amorphous indium gallium oxide with an atomic In:Ga ratio of 1:5, O atom (bonded to 1 In and 2 Ga; 2.88 Å from the defect) at an O vacancy (charge +2; the missing O was bonded to 3 Ga; nearest metals Ga at 2.1 Å, Ga at 2.3 Å, Ga at 2.7 Å, Ga at 2.7 Å and Ga at 3.8 Å) by r²SCAN (remark: such values missed their lab check; a learned potential made the glass) → ¹⁷O quadrupolar coupling constant C_Q -3.75 MHz, asymmetry parameter of the nuclear quadrupole interaction 0.49
dissociation of adsorbed CH3CH2C into CH3CHC* and H* on Al-terminated ZrAl3(110) (D0₂₃ structure) by rev-vdW-DF2 (remark: this method missed its lab check) → forward activation barrier from the adsorbed reactant 0.50 eV
Ge, substitutional Cd dopant, at the measured lattice, charge -1, spin 1/2, about Cs symmetry, nucleus: Ge with 4 Ge at 2.45 Å, 3.93 Å from the atom with the most spin, mean of 2 alike by PBEsol on HSE06 geometries (remark: probably depends on the cell's size; sensitive to the k-mesh) → net unpaired spin inside the atomic Voronoi polyhedron 0.026 electrons
extra iridium atom in amorphous SiO2 with an OH content of one group per six Si atoms, charge 0 e, most stable site in each amorphous cell, cell-averaged by r²SCAN (remark: the glass is a bond-switching model) → Ir Bader charge 0.56 e, net magnetic moment (spin) 1 μ_B
amorphous In-Ga-Zn oxide (In:Ga:Zn = 1:1:2), Zn atom (bonded to 4 O; 3.79 Å from the defect) at an O vacancy (charge +2; the missing O was bonded to 4 Zn; nearest metals Zn at 2.2 Å, Zn at 2.5 Å, Zn at 2.6 Å, Ga at 3.3 Å and Ga at 3.6 Å) by r²SCAN (remark: such values missed their lab check; a learned potential made the glass) → QCC C_Q for Zn-67 21.7 MHz, asymmetry parameter of the nuclear quadrupole interaction 0.49
the aqueous oxidation of the Ge-H bond of Ge(GeH3)(SiH3)2-H (a cluster model of SiGe) by HO2⁻, 3 further explicit waters, etchant at 1 mol/L, one-step oxidation by PBE0-D3(BJ)/SMD//B3LYP-D4 (remark: this method missed its lab check; ωB97M-V's barriers for Ge and SiGe are far above those from measured etch rates) → Gibbs free energy of activation ΔG‡ at 25 °C for the greatest climb from the reactants or any previously reached minimum 104.4 kJ/mol, common logarithm of the transition-state theory (TST) rate per bond per second in 1 molar etchant at 25 °C -5.5
HfZrO4 [No. 4], K at an interstitial site, ordered alloy, under the most favorable growth conditions for the defect, Δμ_K = -0.03 eV relative to the elemental phase by r2SCAN with HSE06 band edges (remark: a lower state may be missing; not checked against measurements) → formation energy E_f of the defect with charge +1 for a Fermi level at the top of the valence band 2.67 eV, defect formation energy E^f for a mid-gap Fermi level 5.52 eV
Zr2Al2O7 (amorphous), reaction Zr-O + NH3 → Zr-NH2 + H-O of one molecule with one Zr-O bond, for a single typical 2.17 Å bond, target Zr 8-fold coordinated by O, leaving O attached to 1 Al and 2 Zr at 97° and 112° to the bond by r2SCAN+rVV10 (remark: not checked against measurements; a learned potential made the glass; other bonds change too; the search is unsure in glasses with a metal) → insertion energy of the intact molecule from the gas phase to a site beside the bond in the empty glass 1.19 eV
thermal ALD of RuAl on Al/Ru-terminated RuAl(110) from Ru(EtCp)2, then Al(C2H5)3, doses: 10 Pa for 2 s then 100 Pa for 10 s, with 5 s purges by a mean-field microkinetic model on optB88-vdW//rev-vdW-DF2 (worse than guessing on published processes) (remark: this model missed its lab check; the model has no sink for the precursor's carbon, so any that stays limits growth; no growth of RuAl, with solid C favoured; that may be false, as this functional puts deposition too far uphill) → net areal density of Al atoms added per cycle at 100 °C 0.018 atoms/nm², net areal density of Ru atoms added per cycle at 100 °C 0.00 atoms/nm², net areal density of Al atoms added per cycle at 200 °C 0.00 atoms/nm², net areal density of Ru atoms added per cycle at 200 °C 0.00 atoms/nm², net areal density of Al atoms added per cycle at 400 °C 0.00 atoms/nm², net areal density of Ru atoms added per cycle at 400 °C 0.00 atoms/nm²
the product complex of the gas-phase abstraction Al(CH3CH(CH3)O)(CH3)2 + NH2 → Al(CH3C(CH3)O)(CH3)2 + NH3, doublet by PW6B95-D3(BJ)//ωB97X-D3(BJ) (remark: not checked against measurements) → ΔH(298 K) relative to separated reactants -171.8 kJ/mol
gas-phase abstraction Ti(CH3)2Cp2 + Cl → Ti(CH2)(CH3)Cp2 + HCl by ωB97X-D3(BJ) → Hirshfeld charge of Ti in the first product 0.31 e, length of the new chlorine–hydrogen bond in the second reaction product 1.28 Å, MBO of the newly formed Cl–H bond in product 2 0.99, charge on the chlorine centre in the second product by Hirshfeld partitioning -0.13 e
m-ZrO2, F-Nb pair (F_i–Nb_Zr), charge -1, spin 1/2, about C1 symmetry, nucleus: Zr with 7 O at 2.04 to 2.30 Å, 3.8 Å from the atom with the most spin by r2SCAN on HSE06 geometries (remark: hardly checked against measurements for such a metal; the isotropic part is numerically unsure by about 3 MHz; the isotropic part lacks core polarization; in a test radical the isotropic part was over 25% off the all-electron value) → ⁹¹Zr isotropic hyperfine coupling constant -6.46 MHz
amorphous Na2Si2O5, reaction Si-O + HF → Si-F + H-O of one molecule with one Si-O bond, mean over 3 typical bonds by rev-vdW-DF2 on r2SCAN+rVV10 geometries (remark: barely checked against measurements; a learned potential made the glass; probably about 0.2 eV too low, to judge by coupled cluster on molecules; the search is unsure in glasses with a metal; at some sites a higher saddle may lie on the way) → transition-state energy relative to the gas-phase molecule and pristine glass 0.83 eV
GaN, In-F pair (In_Ga–F_N), defect charge of +2 by r²SCAN (remark: such values missed their lab check, which had only other elements) → initial-state contribution to the Ga 2p XPS binding-energy shift from the pristine crystal, averaged over 2 atoms 2.7 Å from the defect centre 1.56 eV, initial-state Ga 2p core-level shift ΔE_B with respect to the perfect crystal for the atom at 2.8 Å from the defect centre 1.54 eV, initial-state contribution to the Ga 2p XPS binding-energy shift from the pristine crystal, averaged over 2 atoms 3.8 Å from the defect centre 0.61 eV, initial-state contribution to the Ga 2p XPS binding-energy shift from the pristine crystal, averaged over 2 atoms 4.1 Å from the defect centre 0.61 eV
amorphous In-Zn oxide (In:Zn = 2:1), O atom (bonded to 4 Zn; 3.08 Å from the defect) at interstitial H (charge -1; as a hydroxyl; nearest metals Zn at 2.4 Å, Zn at 2.7 Å, Zn at 2.7 Å, In at 2.8 Å and In at 2.9 Å) by HSE06 on r2SCAN geometries (remark: such values missed their lab check; a learned potential made the glass; it may ionize in a larger cell; metals trap two of the electrons, and in HSE06 such forms are almost never as stable as charge +1; includes a lasting rearrangement of the glass) → ¹⁷O quadrupolar coupling constant C_Q -2.48 MHz
monoclinic HfO2 [No. 14], Os on the Hf site, charge +2, spin 1, about C1 symmetry, nucleus: O with 1 Os at 2.01 Å and 3 Hf at 2.19 to 2.32 Å, 2.01 Å from the atom with the most spin by r2SCAN on HSE06 geometries → eQV_zz/h at the ¹⁷O nucleus -5.69 MHz, net unpaired spin inside the atomic Voronoi polyhedron 0.074 electrons
the gas-phase protolysis SnCl2 + CH3C(O)OH → Sn(CH3C(O)O)Cl + HCl by ωB97M-V//ωB97X-D3(BJ) (remark: this method missed its lab check on activation energies) → Δ‡H at 298 K (singlet PES, referenced to separated reactants) -2.9 kJ/mol
α-cristobalite SiO2(101) with a single-silanol density of 4.9 nm⁻², band of the antisymmetric C-H stretch of CH3 bonded to N (the higher in wavenumber of 2 such; 6 modes per cell) at the reacting site after the step B-O-H* + Hf(NMe2)4 → B-O-Hf(NMe2)3* + HNMe2 (earlier: BCl3 binds at O-H and loses Cl as HCl, then H2O replaces the grafted group's Cl with OH, releasing HCl (twice)), A_cell = 1.6 nm² by rev-vdW-DF2 (remark: not checked against measurements; the product may have lower forms) → infrared band strength per cell for out-of-plane polarisation 28 km/mol
the gas-phase dissociation AsMe2(tBu) → AsMe(tBu) + CH3 by B2GP-PLYP-D3(BJ)//ωB97X-D3(BJ) (remark: not checked against measurements) → BDE(0 K) 2.69 eV
In_i in amorphous Zr2Al2O7, in charge state +3, E_F = (E_VBM + E_CBM)/2, averaged over the most favourable site per cell by DD-PBE0 on r2SCAN geometries (remark: not checked against measurements; a learned potential made the glass) → solution energy relative to a free In atom -2.31 eV
OsAl [No. 221], freestanding (110) thin film (t = 1.48 nm), thickness of 7 atomic planes by r²SCAN → optimized spacing between layers 1 and 2, counted from the top surface 2.117 Å, optimized spacing between layers 2 and 3, counted from the top surface 2.107 Å, optimized spacing between layers 3 and 4, counted from the top surface 2.123 Å
SiH3SiH2 adsorbed at Ru(0001) with 3.1 nm⁻² of pre-adsorbed Me-amd, 1.59 nm² cell, Me-amd: N,N'-dimethylacetamidinate by optB88-vdW//rev-vdW-DF2 (remark: the same calculation in rev-vdW-DF2 missed its lab check on clean surfaces; an adsorbate has partly split) → formation energy relative to SiH4(g) and H2(g) -2.69 eV
bare NiO(100), etch step NF3(g) → F (on 1 Ni) + NF2 (on 1 Ni) (NF3 breaking its N-F bond), 1.38 nm² cell by transition-state theory on rev-vdW-DF2//r2SCAN+rVV10 (remark: not checked against measurements; a spin crossing wasn't calculated; no Hubbard U) → lg(r/s⁻¹) per free surface site at 600 °C, starting from the gas at a pressure of 1 Torr 4.1
a-InGaZnO (In:Ga:Zn = 4:1:1), In atom (neighbours O at 2.04, 2.04, 2.07, 2.33 and 2.48 Å; nearest metal In at 3.25 Å; 2.59 Å from the defect) at an O vacancy (charge +2; the missing O was bonded to 4 In; nearest metals In at 2.0 Å, In at 2.6 Å, In at 2.6 Å, In at 2.7 Å and In at 3.6 Å) by HSE06 on r2SCAN geometries (remark: such values missed their lab check, which had only other elements; a learned potential made the glass; includes a lasting rearrangement of the glass) → indium-115 quadrupolar coupling C_Q 336 MHz, asymmetry parameter of the nuclear quadrupole interaction 0.61
adlayer of atomic Ni on Ni/Si-terminated NiSi(010) (axes b < a < c), lateral cell area: 1.16 nm² by RPBE//rev-vdW-DF2 (remark: not checked against measurements; the surface itself rearranges; at best metastable in rev-vdW-DF2; lies above a mixture of thinner and denser layers in rev-vdW-DF2; may be far too high, as forms that rebuild the surface were set aside) → ΔE_f per adsorbate at 20.8 nm^-2 vs. Ni(s), mean -0.02 eV
diamond (C), Si-N pair (Si_C–N_C), charge 0, spin 1/2, about Cs symmetry, nucleus: N with 2 C at 1.44 Å and 1 Si at 1.65 Å, part of the defect, 2.04 Å from the atom with the most spin by HSE → ¹⁴N Fermi contact hyperfine constant 91.8 MHz, ¹⁴N dipolar HFCC A_dip (A∥ = A_iso + 2A_dip) 10.3 MHz, net unpaired spin inside the atomic Voronoi polyhedron 0.182 electrons, l = 0 projected spin population in the atom's PAW sphere 0.029 electrons, p-projected spin magnetization within the atom's PAW sphere 0.124 electrons
reaction MoH2Cp2(g) + 7/2 N2H4(g) → MoN(s) + 2 C2H2(g) + 6 HCN(g) + 8 H2(g) by optB88-vdW//rev-vdW-DF2 (remark: this method missed its lab check, putting depositions too far uphill) → ZPE-uncorrected reaction energy (electronic energies only) 8.70 eV, reaction free energy ΔG(T = 200 °C, p_i = 1 bar for each gas) -1.32 eV, reaction free energy ΔG(T = 300 °C, p_i = 1 bar for each gas) -2.96 eV, reaction free energy ΔG(T = 400 °C, p_i = 1 bar for each gas) -4.62 eV
hydroxylated α-Al2O3(0001) (15.3 bridging OH/nm²), band of the bend of OH bonded to two Al (the 2nd highest in wavenumber of 4 such; 2 modes per cell) at the reacting site after the step O-H* + MoF6 → O-MoF5* + HF, A_cell = 1.4 nm² by GGA-PBEsol (remark: not checked against measurements; the product may have lower forms) → infrared band strength per cell for out-of-plane polarisation 15 km/mol
SiH3N(CH3)2 adsorbed on Si-terminated PtSi(011) (axes b < a < c) precovered with 3.8 CH2CHCH2 per nm², 1.58 nm² cell by RPBE//rev-vdW-DF2 (remark: the same calculation in rev-vdW-DF2 missed its lab check on clean surfaces; it binds differently on the clean surface) → E_ads − E_ads(clean surface), positive if weaker 0.57 eV
W2C [P-31m], Pd migration by the vacancy mechanism, on W's site, paired with a vacancy of W by r²SCAN (remark: this method missed its lab check) → diffusion activation energy at constant vacancy concentration 2.76 eV
reaction in which aqueous acid, as H3O⁺, hydrolyzes the Zr–N bond of a ZrF3-NH2 cluster mimicking an oxidized zirconium nitride surface, hydrolysis in 1 M etchant with 3 extra explicit solvent waters by LC-ωPBE-D3(BJ)/SMD//B3LYP-D4 (remark: this method missed its lab check; the change with temperature is unreliable; the metal has fewer neighbors than in many solids, so may react far more easily than its film; the metal may hold too few waters; ωB97M-V's barriers on metals are below measured ones) → common logarithm of the transition-state theory (TST) rate per bond per second in 1 molar etchant at 80 °C 5.8, common logarithm of the transition-state theory (TST) rate per bond per second in 1 molar etchant at 160 °C 7.3
exchange reaction TaCl5(g) + GeH4(g) → TaHCl4(g) + GeH3Cl(g) by CCSD(T)//ωB97X-D3(BJ) (remark: not checked against measurements) → ΔH_r(T = 298 K) 57.1 kJ/mol